DFT results

At the r2SCAN+rVV10 level, K8Sr9Sn7HCl38F (P1) shows a V/N of 26 Å³ per atom.
At the DFT (r2SCAN) level, CsAgTe (Pmma, no. 51) shows a V/N of 41 Å³ per atom.
At the DFT (r2SCAN) level, Tl2Sc3Zr2N4 (P-3m1, no. 164) shows a V/N of 15 Å³ per atom.
At the r2SCANh level, K3WAsSe3 (Pnma, no. 62) shows a V/N of 32 Å³ per atom.